DFT results

With HSE, we obtain for C in an interstitial position in tetragonal BaO3Ti (remark: the perfect host is probably unstable at 0 K; this charge state isn't settled) a d_min(C–O), q = +4 of 1.28 Å, a d_min(C–O), q = +2 of 1.37 Å, a d_min(C–O), q = -1 of 1.31 Å and a d_min(C–O), q = -2 of 1.34 Å. With DD-RSH-CAM, we obtain for a substitutional C impurity at the Zr site in monoclinic O2Zr (space group P2_1/c) (remark: this charge state isn't settled) a d_min(C–O), q = +4 of 1.26 Å, a displacement of C from the lattice site in charge state +4 of 1.30 Å, a d_min(C–O), q = +1 of 1.26 Å, a displacement of C from the lattice site in charge state +1 of 1.36 Å, a d_min(C–O), q = 0 of 1.26 Å and a displacement of C from the lattice site in charge state 0 of 1.34 Å. Calculations on C in an interstitial position in anatase O2Ti (space group I4_1/amd) with DD-RSH-CAM (remark: this charge state isn't settled) yield a d_min(C–O), q = +4 of 1.26 Å, a d_min(C–O), q = +3 of 1.26 Å and a d_min(C–O), q = 0 of 1.20 Å. With r²SCAN, we obtain for C in an interstitial position in ordered Hf0.5Zr0.5O2 (space group P-1) (chemically ordered alloy) a d_min(C–O), q = +4 of 1.28 Å and a d_min(C–O), q = +1 of 1.41 Å. Calculations on a substitutional C impurity at the Mg site in Al2MgO4 spinel with DD-RSH-CAM yield a d_min(C–O), q = -2 of 1.27 Å and a displacement of C from the lattice site in charge state -2 of 1.71 Å. Calculations on a substitutional C impurity at the Sn site in α-OSn (space group P4/nmm) with HSE yield a d_min(C–O), q = 0 of 1.31 Å and a displacement of C from the lattice site in charge state 0 of 1.00 Å. With r²SCAN, we obtain for a substitutional C impurity at the O site in HfO2 (space group P4_2/nmc) a d_min(C–O), q = +6 of 1.28 Å, a displacement of C from the lattice site in charge state +6 of 1.99 Å, a d_min(C–Hf), q = -2 of 2.07 Å and a displacement of C from the lattice site in charge state -2 of 0.22 Å. With HSE, we obtain for C on O's site in alpha-TeO2 (space group P41212) (remark: this charge state isn't settled) a d_min(C–O), q = +4 of 1.23 Å, a displacement of C from the lattice site in charge state +4 of 1.24 Å, a d_min(C–O), q = +2 of 1.18 Å, a displacement of C from the lattice site in charge state +2 of 0.57 Å, a d_min(C–O), q = 0 of 1.21 Å and a displacement of C from the lattice site in charge state 0 of 0.14 Å. Calculations on C in an interstitial position in bixbyite In2O3 (space group Ia-3) with HSE (remark: this charge state isn't settled) yield a d_min(C–O), q = +4 of 1.27 Å and a d_min(C–O), q = +2 of 1.29 Å. Calculations on a substitutional C impurity at the Pb site in ordered PbZr0.5Ti0.5O3 (space group R3m) (lattice site of multiplicity 3 and Wyckoff letter a, bonded to 9 O, bond lengths averaging 2.77 Å) with HSE (remark: this charge state isn't settled) yield a d_min(C–O), q = +2 of 1.27 Å, a displacement of C from the lattice site in charge state +2 of 1.58 Å, a d_min(C–O), q = 0 of 1.29 Å, a displacement of C from the lattice site in charge state 0 of 1.63 Å, a d_min(C–O), q = -4 of 1.45 Å and a displacement of C from the lattice site in charge state -4 of 2.34 Å. With r²SCAN, we obtain for C on Al's site in alpha-Al2O3 (space group R-3c) (remark: this charge state isn't settled) a d_min(C–O), q = -1 of 1.28 Å, a displacement of C from the lattice site in charge state -1 of 0.46 Å, a d_min(C–O), q = -2 of 1.20 Å, a displacement of C from the lattice site in charge state -2 of 1.71 Å, a d_min(C–O), q = -4 of 1.37 Å and a displacement of C from the lattice site in charge state -4 of 1.71 Å.